CoSc4 [I4/m, #87] | GGA-PBEsol | formation energy from the elements -0.1 eV/atom
SnPb2S3 [Immm, #71] | SCAN | formation energy from the elements -0.5 eV/atom
ordered ZnS0.2Se0.8 [I-4, #82] | PET-OMat-S (machine-learned potential) | formation energy from the elements -0.7 eV/atom
Sn2ZrS2Se4 [P3m1, #156] | r²SCAN+D3(BJ) | formation energy from the elements -0.9 eV/atom
In2Ge2ScGaSe6 [C2, #5] | GGA-PBEsol | formation energy from the elements -0.6 eV/atom
Ag3CaSi [I4mm, #107] | DFT-LDA | formation energy from the elements -0.2 eV/atom
GaIn5As2P4 [C2, #5] | GGA-PBEsol | formation energy from the elements -0.2 eV/atom
Zn2CuMg [Cmmm, #65] | GGA-PBEsol (remark: doubtful: it relaxed to a cell whose proportions differ from the given one's by over 8%) | formation energy from the elements 0.0 eV/atom
NiIrBa2 [R3m, #160] | r²SCAN+rVV10 | formation energy from the elements -0.2 eV/atom
RuTaC [P-62m, #189] | r²SCAN | formation energy from the elements 0.0 eV/atom
ZnLiCsTe2 [I-4m2, #119] | rSCAN | formation energy from the elements -1.0 eV/atom
CGe6Si [P3m1] | PET-MAD-S 1.6 (machine-learned potential) | formation energy from the elements 0.3 eV/atom
RhTiAs [P-62m, #189] | PET-OMat-S (machine-learned potential) | formation energy from the elements -0.8 eV/atom
Rh4YCa [F-43m, #216] | HSE | formation energy from the elements -0.7 eV/atom
HfTiSe2Te2 [P3m1] | DFT-LDA | formation energy from the elements -1.0 eV/atom
LiMg2NS [P4/mmm] | DFT-LDA | formation energy from the elements -1.3 eV/atom
Sn4AuPt [P4/mmm, #123] | DFT-LDA | formation energy from the elements -0.2 eV/atom
GaCuKBO4 [I-4, #82] | MS1 | formation energy from the elements -1.6 eV/atom
CuYIn [P63/mmc] | AM05 | formation energy from the elements -0.4 eV/atom
As3PS6 [P2_1, #4] | rVV10 | formation energy from the elements -0.3 eV/atom
silicon phosphide [R3m, #160] | RPA@r²SCAN | formation energy from the elements -0.2 eV/atom; vs experiment: SiP (Cmc21): formation enthalpy -62 kJ/mol (298 K, relative to white phosphorus)
CaPt5Bi6 [R32] | GGA-PBEsol | formation energy from the elements -0.1 eV/atom
TaBa2RbO5 [Immm, #71] | r²SCAN | formation energy from the elements -2.9 eV/atom
ordered Al0.5In0.5P [Cm, #8] | DFT-LDA | formation energy from the elements -0.4 eV/atom